{"formula": "triclinic ScNi2Zn10", "sg": "P-1, No. 2", "case": "cobalt-for-nickel substitution (Co_Ni), 1/4 substitution", "xc": "HSE06 hybrid DFT", "substitutional energy [eV]": 1.25}
{"formula": "tetragonal LaAuIn5", "sg": "P4/mmm, No. 123", "case": "cadmium-for-indium substitution (Cd_In) (12-fold site), 1/20 substitution", "xc": "SG4", "remark": "doubtful: it includes the strain energy of another functional's geometry", "substitutional energy [eV]": 0.10}
{"formula": "D022 TaPd3", "sg": "I4/mmm, No. 139", "case": "silver-for-palladium substitution (Ag_Pd) (site 2 of 2), 1/27 substitution", "xc": "r2SCAN meta-GGA", "substitutional energy [eV]": 1.22}
{"formula": "Ti2C", "sg": "Fd-3m", "case": "Y substituting for Ti, 1 in 32", "xc": "PET-MAD-S 1.6 (machine-learned potential)", "substitutional energy [eV]": 1.79}
{"formula": "CsCl-type RhIn", "case": "cadmium-for-indium substitution (Cd_In), 1/16 substitution", "xc": "MS-PBEl", "remark": "doubtful: it includes the strain energy of another functional's geometry", "substitutional energy [eV]": 0.27}
{"formula": "tetragonal CuBS2", "sg": "I-42d, No. 122", "case": "aluminum-for-boron substitution (Al_B), 1/10 substitution", "xc": "r²SCAN+D3(BJ)", "substitutional energy [eV]": -1.55}
{"formula": "triclinic SiSTe", "sg": "P-1, No. 2", "case": "lead-for-silicon substitution (Pb_Si), 1/12 substitution", "xc": "PET-OMat-S (machine-learned potential)", "remark": "doubtful: it includes the strain energy of another functional's geometry", "substitutional energy [eV]": 1.03}
{"formula": "trigonal NiAuSnSb", "sg": "P3m1, No. 156", "case": "gallium-for-tin substitution (Ga_Sn), 1/9 substitution", "xc": "r2SCAN meta-GGA", "substitutional energy [eV]": -0.08}
{"formula": "orthorhombic Sb2Te3", "sg": "Fdd2, No. 43", "case": "tin-for-antimony substitution (Sn_Sb), 1/12 substitution", "xc": "HSE06 hybrid DFT", "remark": "doubtful: it includes the strain energy of another functional's geometry", "substitutional energy [eV]": -0.24}
{"formula": "rhombohedral Zr3V2C5", "sg": "R-3m, No. 166", "case": "titanium-for-zirconium substitution (Ti_Zr) (site 2 of 2), 1/12 substitution", "xc": "HSE06 hybrid DFT", "remark": "doubtful: the cells may differ in a second way, such as a distortion that only some of them made, so their differences needn't come from the stated change", "substitutional energy [eV]": -0.25}
{"formula": "rhombohedral Mg3WO6", "sg": "R-3, No. 148", "case": "molybdenum-for-tungsten substitution (Mo_W) (site 1 of 2), 1/4 substitution", "xc": "r2SCAN meta-GGA", "remark": "doubtful", "substitutional energy [eV]": 1.25}
{"formula": "tetragonal Sc2SbTe", "sg": "P4/mmm, No. 123", "case": "sulfur-for-tellurium substitution (S_Te), 1/8 substitution", "xc": "HSE06 hybrid DFT", "remark": "doubtful: it includes the strain energy of another functional's geometry", "substitutional energy [eV]": -1.35}